Within r2SCAN meta-GGA, SrPd4CuIn2 (space group R-3m) is found to have an electrons per atom (filled shells, In 5p) of 2.2 and a band centre from the Fermi level (filled shells, In 5p) of -3.02 eV.